Within r2SCAN meta-GGA, Zr2CoIr3Si4 (space group P-4m2, No. 115) is found to have a mean Bader basin volume (Zr) of 13.8 Å³, a mean Bader basin volume (Co) of 12.5 Å³, a mean Bader basin volume (Ir) of 24.4 Å³ and a mean Bader basin volume (Si) of 9.8 Å³.
Within r2SCAN meta-GGA, Na2BaV2O7 (space group R32, No. 155) is found to have a mean Bader basin volume (Na) of 9.8 Å³, a mean Bader basin volume (Ba) of 26.9 Å³, a mean Bader basin volume (V) of 7.9 Å³ and a mean Bader basin volume (O) of 20.8 Å³.
Within r2SCAN meta-GGA, Y3Co3Ru (space group Cmcm, No. 63) is found to have a mean Bader basin volume (Y) of 16.5 Å³, a mean Bader basin volume (Co) of 19.7 Å³ and a mean Bader basin volume (Ru) of 24.7 Å³.
Ti3CO3 (space group P21/m) was studied in r2SCAN meta-GGA, where its mean Bader basin volume (Ti) equals 7.7 Å³, its mean Bader basin volume (C) equals 12.0 Å³ and its mean Bader basin volume (O) equals 13.1 Å³.
Within r2SCAN+rVV10, Rb2MnP2S6 (space group P21/c) is found to have a mean Bader basin volume (Rb) of 28.1 Å³, a mean Bader basin volume (Mn) of 12.0 Å³, a mean Bader basin volume (P) of 10.6 Å³ and a mean Bader basin volume (S) of 31.4 Å³.
Within r2SCAN+rVV10, K2AgAs (space group Cmcm) is found to have a mean Bader basin volume (K) of 22.7 Å³, a mean Bader basin volume (Ag) of 30.3 Å³ and a mean Bader basin volume (As) of 40.1 Å³.
LaYScTe3 (space group P21/m) was studied in r2SCAN+rVV10, where its mean Bader basin volume (La) equals 24.5 Å³, its mean Bader basin volume (Y) equals 17.4 Å³, its mean Bader basin volume (Sc) equals 16.2 Å³ and its mean Bader basin volume (Te) equals 41.7 Å³.
Within r2SCAN meta-GGA, ZrNbPd14 (space group P4/mmm, No. 123) is found to have a mean Bader basin volume (Zr) of 11.9 Å³, a mean Bader basin volume (Nb) of 12.6 Å³ and a mean Bader basin volume (Pd) of 15.8 Å³.
C10H14N4O2 (space group Cc, No. 9) was studied in r2SCAN+rVV10, where its mean Bader basin volume (C) equals 9.3 Å³, its mean Bader basin volume (H) equals 5.6 Å³, its mean Bader basin volume (O) equals 16.6 Å³ and its mean Bader basin volume (N) equals 11.0 Å³.
Ag3Br3Cl2 (space group Cm, No. 8) was studied in r2SCAN+rVV10, where its mean Bader basin volume (Ag) equals 18.3 Å³, its mean Bader basin volume (Br) equals 31.7 Å³ and its mean Bader basin volume (Cl) equals 28.2 Å³.
Within r2SCAN meta-GGA, Ni3Rh2Te8 (space group C2/m, No. 12) is found to have a mean Bader basin volume (Ni) of 12.4 Å³, a mean Bader basin volume (Rh) of 17.9 Å³ and a mean Bader basin volume (Te) of 27.2 Å³.
SrS3 (strontium trisulfide) (space group Aea2, No. 41) was studied in r2SCAN+rVV10, where its mean Bader basin volume (Sr) equals 18.8 Å³ and its mean Bader basin volume (S) equals 26.5 Å³.
C13H10ClNO (space group P-1, No. 2) was studied in r2SCAN+rVV10, where its mean Bader basin volume (C) equals 10.1 Å³, its mean Bader basin volume (H) equals 5.7 Å³, its mean Bader basin volume (O) equals 17.8 Å³, its mean Bader basin volume (N) equals 13.5 Å³ and its mean Bader basin volume (Cl) equals 30.2 Å³.
Within r2SCAN meta-GGA, TbAl3 (terbium trialuminide) (space group R-3m, No. 166) is found to have a mean Bader basin volume (Tb) of 17.7 Å³ and a mean Bader basin volume (Al) of 19.8 Å³.
Li2Cu2HfS4 (space group C2/m, No. 12) was studied in r2SCAN meta-GGA, where its mean Bader basin volume (Li) equals 3.9 Å³, its mean Bader basin volume (Cu) equals 12.6 Å³, its mean Bader basin volume (Hf) equals 12.1 Å³ and its mean Bader basin volume (S) equals 26.8 Å³.
Within r2SCAN meta-GGA, Y5Ni2Pt (space group I4/mcm, No. 140) is found to have a mean Bader basin volume (Y) of 18.4 Å³, a mean Bader basin volume (Ni) of 25.9 Å³ and a mean Bader basin volume (Pt) of 41.2 Å³.
Within r2SCAN meta-GGA, Sc2Zr2Ag (space group I4/mmm, No. 139) is found to have a mean Bader basin volume (Sc) of 13.8 Å³, a mean Bader basin volume (Zr) of 27.6 Å³ and a mean Bader basin volume (Ag) of 27.6 Å³.
Within r2SCAN meta-GGA, CaLaMg2In2 (space group P-3m1, No. 164) is found to have a mean Bader basin volume (Ca) of 16.4 Å³, a mean Bader basin volume (La) of 26.7 Å³, a mean Bader basin volume (Mg) of 11.4 Å³ and a mean Bader basin volume (In) of 50.6 Å³.
Within r2SCAN+rVV10, Cd4ZnSe5 (space group R3m) is found to have a mean Bader basin volume (Cd) of 21.8 Å³, a mean Bader basin volume (Zn) of 15.8 Å³ and a mean Bader basin volume (Se) of 33.7 Å³.
MgNiSn3 (space group C2/m, No. 12) was studied in r2SCAN meta-GGA, where its mean Bader basin volume (Mg) equals 7.0 Å³, its mean Bader basin volume (Ni) equals 17.6 Å³ and its mean Bader basin volume (Sn) equals 28.8 Å³.
Within r2SCAN meta-GGA, La2Rh5C3 (space group P4/mbm) is found to have a mean Bader basin volume (La) of 20.1 Å³, a mean Bader basin volume (Rh) of 18.0 Å³ and a mean Bader basin volume (C) of 9.6 Å³.
Within r2SCAN+rVV10, BaInBi2 (space group P4/mmm, No. 123) is found to have a mean Bader basin volume (Ba) of 26.5 Å³, a mean Bader basin volume (In) of 29.7 Å³ and a mean Bader basin volume (Bi) of 37.1 Å³.
VFeIrPt (space group Pmmm) was studied in r2SCAN meta-GGA, where its mean Bader basin volume (V) equals 9.2 Å³, its mean Bader basin volume (Fe) equals 10.2 Å³, its mean Bader basin volume (Ir) equals 17.8 Å³ and its mean Bader basin volume (Pt) equals 17.8 Å³.
AgPb2IrO6 (space group R3, No. 146) was studied in r2SCAN meta-GGA, where its mean Bader basin volume (Ag) equals 17.5 Å³, its mean Bader basin volume (Pb) equals 18.6 Å³, its mean Bader basin volume (Ir) equals 11.2 Å³ and its mean Bader basin volume (O) equals 12.6 Å³.